Within DFT (r2SCAN), Rh4Mg2Ge2H in C2/m, #12 (no spin) is found to have an enthalpy of formation of -0.49 eV/atom.
MnTaSb in F-43m, #216 was studied in DFT (r2SCAN), where its enthalpy of formation equals -0.04 eV/atom.
YTe5 in Cmcm, #63 was studied in r2SCAN+rVV10, where its enthalpy of formation equals -0.62 eV/atom.
Within r2SCAN+rVV10, CdTlAsS3 in Cmce, #64 is found to have an enthalpy of formation of -0.48 eV/atom.
Within DFT (r2SCAN), Cu4Y3Si4 in Immm, #71 is found to have an enthalpy of formation of -0.68 eV/atom.
Within DFT-PBE, Ir2AcP in P6_222, #180 is found to have an enthalpy of formation of -0.90 eV/atom.
PtBaGe3 in I4mm, #107 was studied in DFT-PBE, where its enthalpy of formation equals -0.65 eV/atom.
Within r2SCAN+rVV10, Cd(OH)2·H2O in P2_1/m, #11 is found to have an enthalpy of formation of -1.14 eV/atom.
Nb2CuKO6 in C2/m, #12 (no spin) was studied in DFT (r2SCAN), where its enthalpy of formation equals -2.44 eV/atom.
rock-salt ytterbium monoselenide was studied in r2SCAN+rVV10, where its enthalpy of formation equals -2.29 eV/atom. When it is measured, the formation enthalpy is -443.9 kJ/mol (298 K).
Within DFT-PBE, La2Ac in P6/mmm is found to have an enthalpy of formation of 0.02 eV/atom.
Within DFT (r2SCAN), Fe2LaSi2 in I4/mmm, #139 is found to have an enthalpy of formation of -0.48 eV/atom.